Simulation summary

DFT (r2SCAN) predicts that a carbon–vacancy defect pair (CSi–VN) in β-trisilicon tetranitride (P6_3/m, no. 176) (charge +1, Cs symmetry) has an average C–N bond length over 3 bonds to the defect C of 1.394 angstrom and a total magnetic moment (spin contribution) of 0 μB.
hybrid DFT (HSE06) predicts that carbon substituting for boron (CB) in h-boron nitride (at the measured lattice, charge +1, D3h symmetry) has an average C–N bond length over 3 bonds to the defect C of 1.368 angstrom.